Calculated properties

RPA@r²SCAN run on WTa2Ti in C2, monoclinic (remark: doubtful: it includes the strain energy of another functional's geometry) finished: energy of mixing from TiW3 and TiTa3 in the Immm structure = -35.53 meV/atom